Calculations on the (103) surface plane of Cu2BeSnS4 (I-42m, tetragonal) (terminated by a half-occupied layer of Cu over S) with DFT (r2SCAN) yield a mean specific surface energy of 0.62 J m⁻² and an azimuthally averaged mean surface stress (tensile > 0) of 0.2 N/m.
With DFT (r2SCAN), we obtain for the (10-11) surface plane of CaCu5-type ThFe5 (terminated by a half-occupied layer of Fe over Fe and Fe and, on the other side, terminated by a half-occupied layer of Fe over ThFe2) a mean specific surface energy of 2.04 J m⁻² and an azimuthally averaged mean surface stress (tensile > 0) of 1.1 N/m.
With DFT (r2SCAN), we obtain for the (001) surface plane of Ti5CN4 (Immm, orthorhombic) (terminated by a half-occupied layer of TiN over TiN, TiN and TiC and, on the other side, terminated by a half-occupied layer of TiN over TiN and TiC) a mean specific surface energy of 2.21 J m⁻² and an azimuthally averaged mean surface stress (tensile > 0) of 1.9 N/m.
With DFT (r2SCAN), we obtain for the (112) surface of LaZn2GaAl (Imm2) (ending in Zn over LaZnAl and, on the other side, ending in Ga over LaZnAl) a mean specific surface energy of 1.16 J m⁻² and an azimuthally averaged mean surface stress (tensile > 0) of 1.1 N/m.
With DFT (r2SCAN), we obtain for the (100) surface plane of Ru5Al4Ge (P4/mmm, tetragonal) (terminated by 5 Ru over Al4Ge and, on the other side, terminated by Al4Ge over 5 Ru) a mean specific surface energy of 2.77 J m⁻² and an azimuthally averaged mean surface stress (tensile > 0) of 0.9 N/m.
Calculations on the (0001) surface plane of La2PdAs2 (P6_3/mmc, hexagonal) (terminated by a half-occupied layer of La over As and, on the other side, terminated by a half-occupied layer of La over PdAs) with r2SCAN+rVV10 yield a mean specific surface energy of 1.59 J m⁻² and an azimuthally averaged mean surface stress (tensile > 0) of 0.0 N/m.
With DFT (r2SCAN), we obtain for the (001) surface of Co4GaAl3 (Pmmm) (ending in CoGa over CoAl and, on the other side, ending in CoAl over CoAl and CoAl) a mean specific surface energy of 2.04 J m⁻² and an azimuthally averaged mean surface stress (tensile > 0) of 2.4 N/m.
Calculations on the (11-21) surface of PrCuCd (P-62m) (ending in 2 Cu over 2 Pr and, on the other side, ending in CuCd over Pr) with DFT (r2SCAN) yield a mean specific surface energy of 0.98 J m⁻² and an azimuthally averaged mean surface stress (tensile > 0) of 0.7 N/m.
Calculations on the (110) surface plane of Sc2RuInC (P4/mmm, tetragonal) (terminated by RuInC over 2 Sc and, on the other side, terminated by 2 Sc over RuInC) with DFT (r2SCAN) yield a mean specific surface energy of 1.92 J m⁻² and an azimuthally averaged mean surface stress (tensile > 0) of 1.8 N/m.
With DFT (r2SCAN), we obtain for the (001) surface plane of Yb3Cu4Ge4 (Immm, orthorhombic) (terminated by YbGe2 over Yb and, on the other side, terminated by Yb over 2 Cu) a mean specific surface energy of 1.28 J m⁻² and an azimuthally averaged mean surface stress (tensile > 0) of 0.6 N/m.
Calculations on the (001) surface plane of weberite-type La3TaO7 (terminated by 2 O over LaTa and, on the other side, terminated by La2O3 over 2 O) with DFT (r2SCAN) yield a mean specific surface energy of 1.19 J m⁻², a position of filled surface states above the valence band edge of 0.48 eV and an azimuthally averaged mean surface stress (tensile > 0) of -0.1 N/m.
With DFT (r2SCAN), we obtain for the (0001) surface plane of Hf3Ti3NiSb2 (P-62m, hexagonal) (terminated by Ti3Sb2 over Hf3Ni and, on the other side, terminated by Hf3Ni over Ti3Sb2) a mean specific surface energy of 1.89 J m⁻² and an azimuthally averaged mean surface stress (tensile > 0) of 1.0 N/m.
With DFT (r2SCAN), we obtain for the (011) surface plane of Sr3CaFe4O12 (Amm2, orthorhombic) (terminated by a half-occupied layer of O over SrCaFe2O2, 4 O and Sr2Fe2O and, on the other side, terminated by a half-occupied layer of O over O) a mean specific surface energy of 1.09 J m⁻² and an azimuthally averaged mean surface stress (tensile > 0) of 0.8 N/m.
With DFT (r2SCAN), we obtain for the (0001) surface plane of GdCuGe (P6_3/mmc, hexagonal) (terminated by CuGe over Gd and, on the other side, terminated by Gd over CuGe) a mean specific surface energy of 1.65 J m⁻² and an azimuthally averaged mean surface stress (tensile > 0) of 1.5 N/m.
Calculations on the (010) surface plane of YFe4Si (Cmmm, orthorhombic) (terminated by Fe over 2 Fe and, on the other side, terminated by YSi over Fe) with DFT (r2SCAN) yield a mean specific surface energy of 1.78 J m⁻² and an azimuthally averaged mean surface stress (tensile > 0) of 1.5 N/m.
With DFT (r2SCAN), we obtain for the (111) surface plane of Ti7NbN8 (Fm-3m, cubic) (terminated by a half-occupied layer of Ti over 4 N) a mean specific surface energy of 3.13 J m⁻² and an azimuthally averaged mean surface stress (tensile > 0) of -0.4 N/m.
With DFT (r2SCAN), we obtain for the (010) surface plane of Tb2RuB6 (Pbam, orthorhombic) (terminated by B over TbB and, on the other side, terminated by B over B) a mean specific surface energy of 2.78 J m⁻² and an azimuthally averaged mean surface stress (tensile > 0) of 1.8 N/m.
Calculations on the (100) surface plane of Sc6Al2O (Fm-3m, cubic) (terminated by Sc2Al2 over Sc4O and, on the other side, terminated by Sc4O over Sc2Al2) with DFT (r2SCAN) yield a mean specific surface energy of 1.30 J m⁻² and an azimuthally averaged mean surface stress (tensile > 0) of 1.6 N/m.
Calculations on the (110) surface plane of brownmillerite Ca2MnGaO5 (Ima2, orthorhombic) (terminated by a half-occupied layer of Mn over CaO) with DFT (r2SCAN) yield a mean specific surface energy of 1.27 J m⁻² and an azimuthally averaged mean surface stress (tensile > 0) of 1.0 N/m.
With r2SCAN+rVV10, we obtain for the (100) surface plane of Cd4TeSe3 (Pmm2, orthorhombic) (terminated by Cd2Se2 over Cd2TeSe and, on the other side, terminated by Cd2TeSe over Cd2Se2) a mean specific surface energy of 0.43 J m⁻² and an azimuthally averaged mean surface stress (tensile > 0) of 0.3 N/m.
Calculations on the (001) surface plane of CsUZrTe5 (Pmma, orthorhombic) (terminated by Te over Cs and, on the other side, terminated by U over 4 Te) with r2SCAN+rVV10 yield a mean specific surface energy of 0.62 J m⁻² and an azimuthally averaged mean surface stress (tensile > 0) of -1.3 N/m.
With DFT (r2SCAN), we obtain for the (0001) surface plane of SrGaSn (P6_3/mmc, hexagonal) (terminated by Sn over Ga and, on the other side, terminated by Sr over Sn) a mean specific surface energy of 0.95 J m⁻² and an azimuthally averaged mean surface stress (tensile > 0) of 0.8 N/m.
Calculations on the (001) surface plane of Y6S5 (C2/m, monoclinic) (terminated by 2 S over 3 Y and, on the other side, terminated by 3 Y over 3 S) with DFT (r2SCAN) yield a mean specific surface energy of 1.20 J m⁻² and an azimuthally averaged mean surface stress (tensile > 0) of 0.5 N/m.
Calculations on the (10-11) surface plane of hexagonal antiperovskite LiBa3N (terminated by 2 Ba over N and, on the other side, terminated by Li over Ba) with r2SCAN+rVV10 yield a mean specific surface energy of 0.39 J m⁻² and an azimuthally averaged mean surface stress (tensile > 0) of 0.3 N/m.